compound  symmetry  system  method  remark  result  experiment
trigonal CsRbTeSe  P3m1  -  PET-OMAD-S (machine-learned potential)  -  volume 43.1 Å³ per atom  -
cubic W3Co  Pm-3n  -  hybrid DFT (HSE06)  -  magnetic moment 0.67 μB per atom  -
tetragonal aluminium orthophosphate  I-4  -  DFT (PBEsol)  -  calculated smallest direct gap 5.741 eV  -
I  P2/c  +2% biaxial strain in the (001) plane, other dimensions held  rVV10  -  lowest optical phonon at the zone centre (negative if imaginary) 31.74 cm⁻¹  -
triclinic RbLi2InBr5Cl  P1  pressurized to 4 GPa  DD-r2SCANH  -  calculated smallest direct gap 5.899 eV  -
triclinic Ag2HgBr2I2  P1  -  revM11  -  calculated smallest direct gap 6.689 eV  -
monoclinic KNaTeBr4Cl2  C2  -  PET-OMAD-S+D3(BJ) (machine-learned potential)  doubtful: it relaxed to a cell whose proportions differ from the given one's by over 8%; without LO-TO splitting  highest zone-center phonon 254 cm⁻¹  -
chalcopyrite AgTlSe2  I-42d  ε_biax = -0.75% in the (100) plane  CAM-B3LYP  -  energy relative to the unstrained cell 0.485 meV/atom; mean in-plane stress, positive in tension -0.344 GPa  -
monoclinic HgAlTlSnBr4  Cm  -  PET-MAD-S 1.6 (machine-learned potential)  -  volume 32.4 Å³ per atom  -
A15 Mo3Ir  -  pressurized to 5 GPa  MACE-MPA-0 (machine-learned potential)  -  volume 15.0 Å³ per atom  -
Ba2SrSeO6  Fm-3m  -  DFT (PBEsol)  -  formation energy -2.25 eV per atom  -
tetragonal Cd2SnSiAs4  I-4  -  DFT (LDA)  -  bulk modulus 67 GPa  -
tetragonal CdMgSe2  P4/mmm  -  DFT (LDA)  -  lowest optical phonon at the zone centre (negative if imaginary) 50.60 cm⁻¹  -
tetragonal Fr2MnI2Cl4  I4/mmm  ε_biax = -1% in the (001) plane  DFT (r2SCAN)  -  strain normal to the (001) plane 0.931 %  -
B1 titanium(IV) carbide  -  uniaxially strained by +2% along [111], zero transverse strain  DFT (r2SCAN)  -  mean distance to the nearest neighbour 2.178 Å; shortest distance from C to its first shell of neighbours 2.178 Å; longest distance from C to its first shell of neighbours 2.178 Å  -
tetragonal MoRu3Si2  P4/mmm  -  DFT (r2SCAN)  -  density 9.653 g/cm³; mean distance to the nearest neighbour 2.518 Å; lattice constant a 2.869 Å; lattice constant c 9.513 Å; mean distance from the Mo site to its 14 nearest neighbours 2.859 Å  -
TaW5  Cmmm  at 3 GPa  hybrid DFT (HSE06)  -  volume 16.0 Å³ per atom  -
orthorhombic Sc2AgCu  Cmcm  -  r2SCAN+D3(BJ)-ATM  -  volume 18.2 Å³ per atom  -
trigonal Hf2Ti2P  P-3m1  -  hybrid DFT (HSE06)  -  formation energy -0.36 eV per atom  -
trigonal CsKNaSb  P-3m1  -4.5% [11-20] uniaxial strain  DFT (PBEsol)  without LO-TO splitting  highest zone-center phonon 168 cm⁻¹  -
tetragonal BeZn4S5  I-4m2  -  DFT (PBEsol)  -  static dielectric constant 8.8  -
tetragonal vanadium(IV) selenide  P4_2/mnm  -  DFT (r2SCAN)  doubtful: it relaxed to a cell whose proportions differ from the given one's by over 8%  magnetic moment 0.35 μB per atom  -
trigonal SrH2CdO2Cl2  P3m1  -  MACE-MPA-0 (machine-learned potential)  -  shear modulus (Hill average) 10.27 GPa; Young's modulus (Hill average) 27.65 GPa; elastic constant C11 64.42 GPa; elastic constant C12 33.06 GPa; elastic constant C13 18.23 GPa; elastic constant C33 30.24 GPa  -
hexagonal BaRh3Al2  P6/mmm  -  WC  -  calculated band gap 0.00 eV  -
cubic TiZrMo4  F-43m  -  DFT (PBEsol)  -  lowest optical phonon at the zone centre (negative if imaginary) 168.4 cm⁻¹  -
IrPtAl2  Cmmm  -  DFT (r2SCAN)  -  volume 13.9 Å³ per atom  -
monoclinic Cu2B2STe2Se  C2  -  DFT (PBEsol)  without LO-TO splitting  highest zone-center phonon 600 cm⁻¹  -
CdS  P42/mnm  -  PBEsol+D3(BJ)  doubtful  mean electronic relative permittivity 5.992; long-wavelength refractive index (mean over directions) 2.448  CdS (P63mc): electronic permittivity 5.32, refractive index 2.5 (visible spectrum)
orthorhombic CaSc2PdPt  Cmcm  -  r2SCAN+rVV10  -  calculated band gap 0.00 eV  -
rhombohedral Lu2SiS  R-3m  lattice parameters set to Sc2SiS values  r2SCAN+SOC  -  calculated band gap 0.00 eV  -
monoclinic InCl2Br  C2/m  -  rVV10  -  calculated smallest direct gap 2.629 eV  -
tetragonal MoFe2ScN  P4/mmm  -  DFT (PBEsol)  not the ground state; without LO-TO splitting  highest zone-center phonon 546 cm⁻¹  -